DFT results

RPBE run on HfZrGe2O8 (Cm) (remark: doubtful: it includes the strain energy of another functional's geometry) finished: formation energy per atom = -2.31 eV per atom